We ran r2SCAN molecular dynamics on the recoil ejection of Hf from the surface of reconstructed m-HfO$_{2}$(001) (initially bare) with 2.8 per nm² of O→2 Cl substitutions (kick along the outward normal to the Hf atom, which has 4 Hf-O and 2 Hf-Cl bonds to the surface and lies 3.39 Å below the highest atom, 1.06 nm² cell at 0 K, one trajectory after a recoil of 15.22 eV, the departing fragment being the kicked atoms with any ligands that hung on them, less any that have broken away) (remark: may be off, as the trajectory didn't conserve energy well) and found that its sum of the atomic-sphere magnetic moments of the departing fragment at 14.43 fs is 0.00 μ_B, its sum of the atomic-sphere magnetic moments of the departing fragment at 27.44 fs is 0.00 μ_B, its sum of the atomic-sphere magnetic moments of the departing fragment at 45.32 fs is 0.00 μ_B, its sum of the atomic-sphere magnetic moments of the departing fragment at 69.32 fs is 0.00 μ_B, its sum of the atomic-sphere magnetic moments of the departing fragment at 96.31 fs is 0.00 μ_B and its sum of the atomic-sphere magnetic moments of the departing fragment at 135.31 fs is 0.00 μ_B. When the recoil ejection of Zn(OH2) from the surface of reconstructed OH-terminated amorphous InGaZnO$_{4}$ after addition of HF at 5.2 per nm² (single trajectory, 14.45 eV kick to the whole Zn(OH$_{2}$) group along the outward normal (2 Zn-O and 2 Zn-F surface bonds, Zn 2.09 Å below the topmost atom), 1.16 nm² cell at 0 K, fragment taken as the kicked atoms with the ligands they carried, less any lost on the way) is calculated with r2SCAN molecular dynamics (remark: may be off, as the trajectory didn't conserve energy well; a learned potential made the glass), the sum of the atomic-sphere magnetic moments of the departing fragment at 94.3 fs is 0.17 μ_B, the sum of the atomic-sphere magnetic moments of the departing fragment at 126.86 fs is 0.25 μ_B, the sum of the atomic-sphere magnetic moments of the departing fragment at 177.81 fs is 0.28 μ_B and the sum of the atomic-sphere magnetic moments of the departing fragment at 235.62 fs is 0.36 μ_B. We ran r2SCAN molecular dynamics on the recoil ejection of MoN from the surface of initially bare Mo(110), then modified (added N: 7.2 per nm²) (kick along the outward normal to the group MoN as a whole with ligands that it shared with its neighbours, which has 10 Mo-Mo, 1 Mo-N and 2 N-Mo bonds to the surface and whose Mo lies 1.01 Å below the highest atom, 0.84 nm² cell at 0 K, one trajectory after a recoil of 16.71 eV, the departing fragment being the kicked atoms with any ligands that hung on them, less any that have broken away) and found that its sum of the atomic-sphere magnetic moments of the departing fragment at 9.68 fs is 0.00 μ_B, its sum of the atomic-sphere magnetic moments of the departing fragment at 20.18 fs is 0.00 μ_B, its sum of the atomic-sphere magnetic moments of the departing fragment at 31.38 fs is 1.33 μ_B, its sum of the atomic-sphere magnetic moments of the departing fragment at 45.46 fs is 2.50 μ_B, its sum of the atomic-sphere magnetic moments of the departing fragment at 60.74 fs is 3.94 μ_B and its sum of the atomic-sphere magnetic moments of the departing fragment at 76.95 fs is 4.10 μ_B. We ran r2SCAN molecular dynamics on the recoil ejection of AlCl(OH2) from the surface of HCl-modified (3.6 nm⁻²) reconstructed a-Al2O3 surface with OH (10.38 eV recoil of AlCl(OH2) as a whole along the outward surface normal, 3 Al-O bonds to the surface, Al 1.47 Å below the highest atom, 1.11 nm² cell, 0 K, single trajectory, departing fragment = kicked atoms plus any ligands still attached, minus any atoms that broke away) (remark: may be off, as the trajectory didn't conserve energy well; a learned potential made the glass) and found that its sum of the atomic-sphere magnetic moments of the departing fragment at 10.3 fs is 0.00 μ_B, its sum of the atomic-sphere magnetic moments of the departing fragment at 22.3 fs is 0.00 μ_B, its sum of the atomic-sphere magnetic moments of the departing fragment at 35.8 fs is 0.00 μ_B, its sum of the atomic-sphere magnetic moments of the departing fragment at 52.3 fs is 0.00 μ_B, its sum of the atomic-sphere magnetic moments of the departing fragment at 71.8 fs is 0.00 μ_B and its sum of the atomic-sphere magnetic moments of the departing fragment at 100.3 fs is 0.00 μ_B. When the recoil ejection of Br from the surface of initially bare Al(111), then modified (added Br: 1.2 per nm²) (kick along the outward normal to the Br atom, which has 1 Br-Al bond to the surface and is outermost, 0.83 nm² cell at 0 K, one trajectory after a recoil of 3.66 eV, the departing fragment being the kicked atoms with any ligands that hung on them, less any that have broken away) is calculated with r2SCAN molecular dynamics, the sum of the atomic-sphere magnetic moments of the departing fragment at 17.5 fs is 0.00 μ_B, the sum of the atomic-sphere magnetic moments of the departing fragment at 38.52 fs is 0.00 μ_B, the sum of the atomic-sphere magnetic moments of the departing fragment at 61.86 fs is 0.00 μ_B, the sum of the atomic-sphere magnetic moments of the departing fragment at 94.65 fs is 0.00 μ_B, the sum of the atomic-sphere magnetic moments of the departing fragment at 147.63 fs is 0.00 μ_B and the sum of the atomic-sphere magnetic moments of the departing fragment at 178.79 fs is 0.00 μ_B. We ran r2SCAN molecular dynamics on the recoil ejection of SiF2 from the surface of rearranged form of amorphous SiO2 with free OH, then modified (added HF: 5.5 per nm²) (kick along the outward normal to the group SiF2 as a whole, which has 2 Si-O bonds to the surface and whose Si lies 2.10 Å below the highest atom, 1.45 nm² cell at 0 K, one trajectory after a recoil of 19.89 eV, the departing fragment being the kicked atoms with any ligands that hung on them, less any that have broken away) (remark: a learned potential made the glass) and found that its sum of the atomic-sphere magnetic moments of the departing fragment at 7.09 fs is 0.00 μ_B, its sum of the atomic-sphere magnetic moments of the departing fragment at 14.27 fs is 0.00 μ_B, its sum of the atomic-sphere magnetic moments of the departing fragment at 22.92 fs is 0.00 μ_B, its sum of the atomic-sphere magnetic moments of the departing fragment at 32.37 fs is 0.16 μ_B, its sum of the atomic-sphere magnetic moments of the departing fragment at 44.34 fs is 0.16 μ_B and its sum of the atomic-sphere magnetic moments of the departing fragment at 57.84 fs is 0.20 μ_B. We ran r2SCAN molecular dynamics on the recoil ejection of F from the surface of 2×1 reconstructed Si$_{0.5}$Ge$_{0.5}$(100) surface, each dimer atom bearing one H, with F substituted for H at a density of 4.9 per square nanometre (kick along the outward normal to the F atom, which has 1 F-Si bond to the surface and is outermost, 1.22 nm² cell at 0 K, one trajectory after a recoil of 5.167 eV, the departing fragment being the kicked atoms with any ligands that hung on them, less any that have broken away) (remark: may be off, as the trajectory didn't conserve energy well) and found that its sum of the atomic-sphere magnetic moments of the departing fragment at 7.72 fs is 0.00 μ_B, its sum of the atomic-sphere magnetic moments of the departing fragment at 16.59 fs is 0.00 μ_B, its sum of the atomic-sphere magnetic moments of the departing fragment at 48.09 fs is 0.03 μ_B, its sum of the atomic-sphere magnetic moments of the departing fragment at 67.59 fs is 0.06 μ_B and its sum of the atomic-sphere magnetic moments of the departing fragment at 193.59 fs is 0.08 μ_B.